| Compound | Symmetry | System | Theory | Result |
|---|---|---|---|---|
| Ag₂ZrTeO₆ | R3̄ | at T = 300 K | r2SCAN meta-GGA | a-axis lattice thermal conductivity 3.9 W/(m K); κL along b 3.9 W/(m K); lattice part of the thermal conductivity along c 4.1 W/(m K) |
| RbVBr3 | P63cm | at 300 K | r2SCAN+U+rVV10 | κph 0.62 W/(m K); isotopically pure lattice thermal conductivity 0.63 W/(m K); lattice thermal conductivity of a polycrystal with 100 nm grains 0.60 W/(m K); lattice component of thermal diffusivity 0.46 mm²/s; CV/V 1.35 MJ/(m³ K); heat-capacity-weighted anharmonic linewidth-to-frequency ratio in percent 7.9 |